First-principles data

LaMnNSi [No. 129], [001] axis strained by -3.6%, remaining dimensions unchanged; r²SCAN; density of states N(E) averaged over approximately E_F ± 0.2 eV: 0.529 states/eV per atom; electron spin polarization in an energy window around E_F: -14.47 %; largest on-site spin moment: 2.218 Bohr magnetons
Ni3Se2Tl2 [No. 166]; PET-OMat-S (machine-learned potential); G_Hill: 23.79 GPa; VRH Young's modulus: 61.88 GPa; second-order elastic constant C11: 91.36 GPa; second-order elastic constant C12: 50.78 GPa; second-order elastic constant C13: 34.77 GPa; second-order elastic constant C33: 60.34 GPa